DFT results

According to r2SCAN, P-for-Al substitution at the Σ5 (310)[001] symmetric tilt grain boundary in IrAl of CsCl type (X_Al substitutional at the GB, distance to GB plane 1.3 Å, one X atom per 0.85 nm²) (remark: not checked against measurements) has an E_seg vs. substitutional solute in bulk IrAl (E_seg < 0: segregation favored) of -2.30 eV.